Computed values

We ran DFT (r2SCAN) on P_N (site 3 of 8) in Ta₂WMo₅N₈ [P3m1, trigonal] (4.17% P) and found that its density of states N(E) averaged over approximately E_F ± 0.4 eV is 0.364 states/eV per atom.
When Cd substituting for Cu (site 3 of 3) in AgCu3Zn4 [P4/mmm] (1 in 12) is calculated with r2SCAN+D3(BJ)-ATM, the density of states N(E) averaged over approximately E_F ± 0.4 eV is 0.241 states/eV per atom.
We ran DFT (r2SCAN) on V_Ca× in CaAuAl [P31m, trigonal] (27-atom cell) and found that its density of states N(E) averaged over approximately E_F ± 0.4 eV is 0.478 states/eV per atom.
When V_Zn× (site 3 of 3) in Ba₂Pt₃PdZn₄ [P-4m2, tetragonal] (30-atom cell) is calculated with OFR2, the density of states N(E) averaged over approximately E_F ± 0.4 eV is 0.304 states/eV per atom.
When Co_Ir in Zr₃Ir [C2, monoclinic] (1 in 8) is calculated with vdW-DF3-opt2, the density of states N(E) averaged over approximately E_F ± 0.4 eV is 1.185 states/eV per atom.
We ran DFT-LDA on a neutral Ta interstitial in Ba3Sc2TaO9 [P-3m1] (30-atom cell) and found that its density of states N(E) averaged over approximately E_F ± 0.4 eV is 0.141 states/eV per atom.
We ran mBEEF on MgLaSn [P4/nmm, tetragonal] and found that its density of states N(E) averaged over approximately E_F ± 0.4 eV is 0.720 states/eV per atom.
We ran DFT (r2SCAN) on Fe₄PtPd₃ [Cmmm, orthorhombic] and found that its density of states N(E) averaged over approximately E_F ± 0.4 eV is 0.629 states/eV per atom, its spin polarization around the Fermi energy is -60.68 % and its largest single-site spin moment (m_max) is 3.273 Bohr magnetons.
We ran r2SCAN+D3(BJ)-ATM on V_Sc× (next to 8 Mg and 4 Sc) in Mg₃Sc₄Hf [P4/mmm, tetragonal] (32-atom cell) and found that its density of states N(E) averaged over approximately E_F ± 0.4 eV is 1.011 states/eV per atom.
When Nb_Mo in MoAl₁₂ [Im-3, cubic] (1 in 4) is calculated with vdW-DF2 (remark: doubtful), the density of states N(E) averaged over approximately E_F ± 0.4 eV is 0.369 states/eV per atom.
We ran DFT (r2SCAN) on IrAgCu2Al4 [P3m1] and found that its density of states N(E) averaged over approximately E_F ± 0.4 eV is 0.225 states/eV per atom.
When Bi_Ge in La₃PdGa₃Ge₂ [P-62m, hexagonal] (16.7% Bi) is calculated with DFT (PBEsol), the density of states N(E) averaged over approximately E_F ± 0.4 eV is 0.461 states/eV per atom.